Calculated properties

When gaseous Pt(OH)(dmap) (name: (1-dimethylamino-2-propoxo)(hydroxo)platinum) is calculated with PBE0-D3(BJ)//ωB97X-D3(BJ) (remark: not checked against measurements; lacks the spin-orbit correction), the vertical detachment energy of the anion is 1.86 eV. We ran ωB97M-V//ωB97X-D3(BJ) on gaseous V(SiH3)3 (name: tris(silyl)vanadium) (remark: not checked against measurements; spin-contaminated) and found that its vertical electron detachment energy of the rearranged anion is 3.39 eV. When gaseous Co(MeCp)(C4H6) (name: (butadiene)(methylcyclopentadienyl)cobalt) is calculated with PBE0-D3(BJ)//ωB97X-D3(BJ) (remark: not checked against measurements; a ground state's spin is unsure), the vertical electron detachment energy of the rearranged anion is 0.85 eV. When gaseous Co(OAc)3 (name: tris(acetato)cobalt) is calculated with PBE0-D3(BJ)//ωB97X-D3(BJ) (remark: not checked against measurements; not a one-electron transition, so may not be a spectrum's first strong band), the vertical detachment energy of the anion is 4.10 eV. We ran CCSD(T)//ωB97X-D3(BJ) on gaseous Ti(OMe)4 (name: tetramethoxotitanium) (remark: not checked against measurements; a large triples correction) and found that its vertical detachment energy of the anion is 1.07 eV. We ran CCSD(T)//ωB97X-D3(BJ) on gaseous TiF4(NH3) (name: amminetetrafluorotitanium) (remark: not checked against measurements; a large triples correction) and found that its vertical detachment energy of the anion is 2.04 eV. We ran PBE0-D3(BJ)//ωB97X-D3(BJ) on gaseous Co(CO)(NO)(NCMe) (name: (acetonitrile)(carbonyl)(nitrosyl)cobalt) (remark: not checked against measurements) and found that its vertical electron detachment energy of the rearranged anion is 1.97 eV. We ran r2SCAN-D4//ωB97X-D3(BJ) on gaseous CoCp(CO)(thf) (name: carbonyl(cyclopentadienyl)(tetrahydrofuran)cobalt) (remark: not checked against measurements) and found that its VDE of the anion (dissociated into weakly bound fragments) is 1.78 eV. When gaseous MoCpF2 (name: (cyclopentadienyl)difluoromolybdenum) is calculated with CCSD(T)//ωB97X-D3(BJ) (remark: not checked against measurements), the vertical detachment energy of the anion is 1.53 eV. When gaseous Cu(acac)(NCMe) (name: (acetonitrile)(acetylacetonato)copper) is calculated with r2SCAN-D4//ωB97X-D3(BJ) (remark: not checked against measurements), the vertical electron detachment energy of the rearranged anion is 1.87 eV. We ran B2GP-PLYP-D3(BJ)//ωB97X-D3(BJ) on gaseous VEt3(OH) (name: triethyl(hydroxo)vanadium) (remark: not checked against measurements; spin-contaminated) and found that its vertical detachment energy of the anion is 1.72 eV.